crystal	space group	system	method	remark	result
interstitial O near the interface of monoclinic HfO2(001) on amorphous SiO2	-	0.3 Å into the monoclinic HfO2 from interface 2, bonded to 2 Si at charge +2, bonded to 2 Si at charge -2	hybrid DFT (HSE06)	one site in one model; a metastable level; the defect moves or rebonds away from this site; this method missed its lab check	-1/-2 trap level above the valence band edge of amorphous SiO2 2.76 eV; Ec − E(-1/-2), amorphous SiO2 4.71 eV
hydroxylated wurtzite ZnO(0001) (5.6 bridging OH/nm²)	-	N atom (in C4H13N2OSn; bonded to 2 C and Sn) of the adsorbed product of the step O-Sn(NMe2)3* + H2O → O-Sn(NMe2)2(OH)* + HNMe2 (earlier: Sn(NMe2)4 binds at O-H and loses NMe2 as HNMe2), coverage 0.92 per nm²	HSE06 ΔSCF on r2SCAN+rVV10 geometries	its lab check passed, but had no case like this; the slab has an unscreened polarization field; the slab's own field lowers the top's lines by roughly 0.2 eV against the substrate's; the product may have lower forms	N 1s core ionization energy (relative to the vacuum level of the surface with no adsorbate, calibrated using one experimental peak) 401.13 eV
amorphous In-Zn oxide (In:Zn = 2:1)	-	O atom (neighbours Zn at 1.91 Å (which has 4 O), Zn at 1.93 Å (4 O), In at 2.10 Å (6 O)), defect-free, quenched sample 5, 1 eV broadening, energy scale calibrated to ZnO's measured peak	LAK with a full core hole on r2SCAN geometries	such values missed their lab check; a learned potential made the glass	O K-edge onset energy (σ = 0.25 Mb) 531.20 eV; centre of gravity of the oxygen K-edge X-ray absorption spectrum over 528–548 eV 538.35 eV; position of the 1st of 4 absorption peaks at the O K edge 535.0 eV; energy of the 2nd of 4 maxima in the oxygen K-edge X-ray absorption spectrum 536.7 eV; O K-edge XANES peak position (peak 3 of 4) 540.6 eV; 4th peak energy in O K-XANES (of 4 peaks) 543.8 eV
gallium(III) nitride	-	complex formed by P on the N site and Mg on the Ga site, charge 0, spin 1/2, about C3v symmetry, nucleus: Ga with 4 N at 1.91 to 1.96 Å, 3.74 Å from the atom with the most spin, mean of 6 alike	hybrid DFT (HSE06)	the isotropic part lacks core polarization	principal value of A(⁶⁹Ga) closest to zero -7.21 MHz; middle principal value of A(⁶⁹Ga) by magnitude -7.83 MHz; ⁶⁹Ga principal hyperfine coupling constant (largest in magnitude) -8.12 MHz
product complex of the gas-phase protolysis Rh(MeCp)(chd) + CH3CH2OH → Rh(CH3CH2O)(chd) + MeCpH	-	singlet; MeCpH: 1-methylcyclopentadiene, chd: 1,3-cyclohexadiene	PBE0-D3(BJ)//ωB97X-D3(BJ)	not checked against measurements	ΔH_298 with respect to the isolated reactants 88.9 kJ mol⁻¹
α-cristobalite SiO2(101) with 4.9 Si-CH3 per nm²	-	etch step (*O)3Si(CH3) + HF(g) + HF(g) → (*O)2SiF(CH3) + *OH + HF(g) (HF breaking the Si-O back bond, with a second HF as the proton's relay), 1.63 nm² cell	r2SCAN+rVV10	this method missed its lab check on barriers; a better way to the gas may need less; a higher saddle may lie on the way; the saddle covers only a later part of the step	largest forward energy span between any two states of the reaction profile, including desorption 1.45 eV
amorphous In-Ga oxide (In:Ga = 1:1)	-	O atom (bonded to 1 In and 2 Ga; 2.94 Å from the defect) at an O vacancy holding two H (charge 0; as two H on metals; the missing O was bonded to 2 In and 1 Ga; nearest metals Ga at 1.7 Å, In at 2.2 Å, In at 2.2 Å, In at 3.6 Å and Ga at 3.7 Å)	DFT (r2SCAN)	such values missed their lab check; a learned potential made the glass	C_Q (e²qQ/h) of ¹⁷O 5.24 MHz; quadrupolar asymmetry parameter ηQ 0.45
clean Al(111)	-	Cl atom (bonded to Si) of intact adsorbed SiHCl3, coverage 0.91 per nm²	PBEsol ΔSCF on r2SCAN+rVV10 geometries	not checked against measurements; partly dissociated, with a bond stretched by over 18%; at best metastable, as a reacted form is lower; a charge-transfer final state, so the main line may lie higher	BE(Cl 2p3/2) + Φ(adsorbate-free surface) − BE(Cl 2p3/2, Cl bonded to Si in SiHCl3 gas) -3.30 eV
cubic carborundum	F-43m, no. 216	V on Si's site at the C core of the 30° Shockley partial, Burgers vector 1/6⟨112⟩, line along ⟨110⟩, glide plane (111), core structure: glide set, with its core atoms paired along the line, one defect per 12.3 Å of line	DFT (r2SCAN)	-	d_min(V–X) in bulk, X = any neighboring atom, charge state +1 1.92 Å; Löwdin atomic charge on V in the bulk (q = +1) 1.18 e
subsurface interstitial N under the Si-terminated C49-TiSi2(021) surface	-	axes a < c < b, the most weakly bound atom of an adsorbed layer of 4.9 N atoms/nm² (4 per cell), with the others left on the surface, most stable site up to 2.37 Å deep	RPBE on rescaled rev-vdW-DF2 geometries	the same calculation in rev-vdW-DF2 missed its lab check on pure metals; the real surface would probably be partly covered by its own adatoms	energy relative to the N adatom 0.76 eV
cubic elemental silicon	Fd-3m, no. 227	Be on Si's site at the Frank partial of interstitial type, Burgers vector 1/3⟨111⟩, line along ⟨110⟩, fault plane (111), core structure: 5/7 ring, with every atom fourfold, one defect per 15.4 Å of line	HSE06 on r2SCAN geometries	the same calculation in r2SCAN missed its lab check	defect–dislocation binding energy at midgap EF, q = 0 at the core and q = -2 in the bulk, positive for attraction 1.30 eV; defect–dislocation binding energy for q = 0, positive for attraction 1.93 eV; defect–dislocation binding energy for q = -1, positive for attraction 0.99 eV; defect–dislocation binding energy for q = -2, positive for attraction 0.42 eV
Ni2Al3	P-3m1	Li on Al's site, the lowest of the inequivalent sites	PBEsol on r2SCAN geometries	not checked against measurements	Li impurity formation energy, referenced to bulk Li and bulk Al 1.39 eV
Br/Ir(100) with 0.9 Br atoms nm⁻² adsorbed on the originally clean surface	-	1.18 nm² cell	r2SCAN+rVV10	from a provisional projection	bond-averaged Br-Ir ICOHP for added Br atoms with Ir coordination number 4 -1.41 eV; mean bromine–iridium bond order (ICOBI) for added bromine bound to 4 Ir 0.22
polar o-HfO2 with 12.5% of the cations replaced by Tm and 3.12% of the O sites left vacant as compensation	-	stress-free, one quasi-random Hf28Tm4O62 cell, uniform polarization reversal with the polar and spacer layers swapping roles	HSE06 on r2SCAN+rVV10 geometries	not checked against measurements	ferroelectric switching energy barrier 47.1 meV per formula unit
a Ga vacancy near the interface of Al2O3 on As-terminated In0.5Ga0.5As(001)	-	8.4 Å into the In0.5Ga0.5As from interface 2, the lower As-terminated (001) face of In0.5Ga0.5As against Al2O3, at a site bonded to 4 As	hybrid DFT (HSE06)	one site in one model; one charge is only metastable; this method missed its lab check	vertical transition level relative to the valence band maximum of In0.5Ga0.5As, q = -2 → -3 0.74 eV; relaxation energy after the vertical transition from charge -2 to -3 0.18 eV; vertical transition level relative to the valence band maximum of In0.5Ga0.5As, q = -3 → -2 0.42 eV; relaxation energy after the vertical transition from charge -3 to -2 0.14 eV; ΔQ (-2/-3) 3.1 amu^½ Å
tetragonal strontium titanium oxide	I4/mcm, no. 140	Pd on the Ti site, net spin 1 μB at charge -1 and 2 μB at charge -2	HISS + one-dimensional multiphonon theory with HSE06 coupling	the carrier changes its orbital on the way; depends on the cell's size; may include a distortion of the host itself; from an extrapolated curve; other routes probably dominate; such values missed their lab check badly, and real capture can be far faster	hole trapping cross-section at 300 K, direct multiphonon mechanism, trap charge -2 before capture 8.1e-19 cm²